Formula, Symmetry, System, Theory, Remark, Result
InGa6As4Sb3, #1, "neutral Sb-on-Ga antisite defect (site 2 of 6), supercell size: 28 atoms", B1WC, -, net spin moment of the cell 0.000 μB; largest spin moment on one atom 0.000 μB
cubic perovskite BaFeO3, -, "Ta substitutional on Ba, 1 in every 8 substituted", PBEsol, doubtful, net spin moment of the cell 27.28 μB
YI3, -, "neutral vacancy on the Y sublattice in a sheet, supercell size: 32 atoms", HSE06, doubtful, net spin moment of the cell 1 μB
TiSn3S8, #156, "Sb substitutional on S (site 7 of 8), 1 in every 24 substituted", r2SCAN+D3(BJ), "doubtful: the moment doesn't fit the electron count, so bands are partly filled on this k-mesh", net spin moment of the cell 0.750 μB; largest spin moment on one atom 0.213 μB
Na2GaI3, #71, "S substitutional on I (site 2 of 2), 1 in every 27 substituted", LDA, "doubtful: the moment doesn't fit the electron count, so bands are partly filled on this k-mesh", net spin moment of the cell 0.673 μB; largest spin moment on one atom 0.100 μB
SiO2, #5, "vanadium substitutional on Si (site 4 of 4), with 25% vanadium", TM, -, net spin moment of the cell 1 μB; largest spin moment on one atom 0.911 μB
CrMn2AuN, #3, "As substitutional on Au, 1 in every 6 substituted", HSE06, -, net spin moment of the cell 0.366 μB; largest spin moment on one atom 3.886 μB
K2TlSbCl6, #146, "neutral vacancy on the Cl sublattice (site 1 of 2), supercell size: 30 atoms", BLYP, -, net spin moment of the cell 1 μB; largest spin moment on one atom 0.756 μB
LiNbO3-type ZnSnO3, #161, "Re substitutional on Zn, 1 in every 8 substituted", r2SCAN, -, net spin moment of the cell 3 μB
In5Ga3Te4Se4, #8, "neutral vacancy on the In sublattice (site 5 of 5), supercell size: 48 atoms", r2SCAN+D3(BJ), "doubtful: the moment doesn't fit the electron count, so bands are partly filled on this k-mesh", net spin moment of the cell 0.846 μB; largest spin moment on one atom 0.201 μB
Ge2MnTe4, R-3m, "Bi substituting for Mn, 1 in 4", HSE06, -, net spin moment of the cell 11.62 μB; largest spin moment on one atom 4.363 μB
InAl4N5, #82, "C substitutional on N (next to 3 Al and 1 In), 1 in every 20 substituted", PBEsol, -, net spin moment of the cell 1 μB; largest spin moment on one atom 0.368 μB
4H-SiC, -, "Li substitutional on Si (site 1 of 2), 1 in every 16 substituted", TASK, "doubtful: the moment doesn't fit the electron count, so bands are partly filled on this k-mesh", net spin moment of the cell 1.812 μB; largest spin moment on one atom 0.158 μB
Al2PAs, #5, "neutral vacancy on the P sublattice (site 1 of 3), supercell size: 36 atoms", r2SCAN, -, net spin moment of the cell 0.998 μB; largest spin moment on one atom 0.049 μB
Li2MnBr4, #65, "Cd substitutional on Li, 1 in every 8 substituted", LDA, doubtful, net spin moment of the cell 19.1 μB
Na3MoCl6, #163, "neutral vacancy on the Na sublattice (site 2 of 2), supercell size: 40 atoms", PBEsol, -, net spin moment of the cell 11 μB; largest spin moment on one atom 2.136 μB
CaSnO3, #62, "Bi substitutional on Sn, 1 in every 8 substituted", PBEsol, -, net spin moment of the cell 0.947 μB; largest spin moment on one atom 0.136 μB
In3GaAl2As6, #8, "neutral Al-on-As antisite defect (next to 1 Al and 3 In), supercell size: 36 atoms", r2SCAN, doubtful, net spin moment of the cell 0.333 μB; largest spin moment on one atom 0.059 μB
CsAuZnTe2, #67, "Hg substitutional on Au, with 12.5% mercury", r2SCAN+D4, -, net spin moment of the cell 1 μB; largest spin moment on one atom 0.186 μB
K3InP2, C2/c, "Te substituting for P, 1 in 8", r2SCAN+D4, "doubtful: the moment doesn't fit the electron count, so bands are partly filled on this k-mesh", net spin moment of the cell 0.624 μB; largest spin moment on one atom 0.063 μB
antiperovskite Ba3SnO, Pm-3m, "H substituting for O, 1 in 8", r2SCAN, doubtful, net spin moment of the cell 0.007 μB; largest spin moment on one atom 0.001 μB
In8Te3Se4S, #156, "Bi substitutional on Se (site 3 of 4), 1 in every 12 substituted", SCAN+rVV10, "doubtful: the moment doesn't fit the electron count, so bands are partly filled on this k-mesh", net spin moment of the cell 0.555 μB; largest spin moment on one atom 0.068 μB
periclase (MgO), -, "Pd substitutional on Mg, 1 in every 27 substituted", LDA+U, -, net spin moment of the cell 2 μB; largest spin moment on one atom 1.173 μB
WAlO4, #12, "P substitutional on O (site 1 of 3), with 4.17% phosphorus", DD-RSH-CAM, -, net spin moment of the cell 1 μB; largest spin moment on one atom 0.279 μB
MgTiSiO5, #1, "Bi substitutional on Mg (site 2 of 2), 1 in every 4 substituted", vdW-DF-C09, -, net spin moment of the cell 1 μB; largest spin moment on one atom 0.363 μB
Sc2S3, #70, "Si substitutional on S (site 2 of 2), 1 in every 24 substituted", r2SCAN+D3(BJ), -, net spin moment of the cell 2 μB; largest spin moment on one atom 0.764 μB
tetragonal KNbO3, -, "Ru substitutional on Nb, 1 in every 8 substituted", PBEsol, -, net spin moment of the cell 3 μB
LiSc2BiO6, #146, "neutral Cu at an interstitial site, supercell size: 40 atoms", EV93, -, net spin moment of the cell 1 μB; largest spin moment on one atom 0.583 μB
popovite (Cu5As2O10), -, "neutral Cu-on-As antisite defect, supercell size: 34 atoms", r2SCAN, -, net spin moment of the cell 7.991 μB; largest spin moment on one atom 0.746 μB
Sr2LuBiO6, #148, "Sn substitutional on Bi, 1 in every 4 substituted", revTPSS, -, net spin moment of the cell 0.956 μB; largest spin moment on one atom 0.087 μB
Ga5AlN6, #21, "neutral N self-interstitial, supercell size: 24 atoms", r2SCAN, -, net spin moment of the cell 1 μB; largest spin moment on one atom 0.397 μB
CaPd12, #191, "Co substitutional on Pd (10-fold site), 1 in every 36 substituted", r2SCAN+rVV10, doubtful, net spin moment of the cell 7.28 μB